Simulation summary

Crystal  Space group  System  Theory  Result
Ta₂NbW₆Os(001) slab  P4/mmm  -  DFT (r2SCAN)  specific surface energy 3.2 J/m2
Mg₂Ti₃O₈  P4₃32  -  r2SCAN, with faces that a learned potential relaxed and DFT didn't  nanoparticle formation energy ΔEf at a size of 5 nm, using slab models relaxed only with a machine-learned interatomic potential -3.123 eV/atom
Sc₂Be₁₅Si₂  R3̄m  -  DFT (r2SCAN)  calculated band gap 0.0 eV
T2-MgAl₂C₂  -  face: (0 0 1)  DFT (r2SCAN)  area-averaged γ of the equilibrium crystal shape (ECS) 1.58 J/m2; fraction of the Wulff shape covered by the predominant {hkl} family 64 %; ECS flatness 1.24; elongation of the Wulff polyhedron 1; equilibrium crystal shape (ECS) sphericity Ψ 0.87; formation energy of a 5 nm nanoparticle -0.034 eV/atom